Computed values

Q: What does GGA-PBEsol give for hexagonal NbP (niobium monophosphide) (space group P6̄m2, No. 187)?
A: The mean density of states in a window of roughly ±0.2 eV centred on E_F is 0.253 states/eV per atom, the average band velocity magnitude at E_F is 3.136 10⁵ m/s, the G_VRH is 120.6 GPa, the Young's modulus (Voigt–Reuss–Hill average) is 301.2 GPa, the C11 is 280.3 GPa and the C12 is 120.6 GPa.

Task: estimate the GGA-PBEsol result for trigonal LiAg₂H₆ (space group P321, No. 150) (under biaxial strain of -1.5% in the (101̄0) plane).
Answer: mean density of states in a window of roughly ±0.2 eV centred on E_F 0.112 states/eV per atom, E_strain 1.307 meV atom⁻¹ and mean in-plane stress σ_∥ (positive = tensile) -1.294 GPa

Q: What does GGA-PBEsol give for orthorhombic Ni₂Cu₂In₃Sn (space group Pmm2, No. 25) (using the Au₂Cu₂In₃Sn cell parameters)?
A: The mean density of states in a window of roughly ±0.2 eV centred on E_F is 0.587 states/eV per atom.

Task: estimate the SCAN result for cubic Laves phase SrIr₂ (under biaxial strain of +1% in the (001) plane).
Answer: mean density of states in a window of roughly ±0.2 eV centred on E_F 1.032 states/eV per atom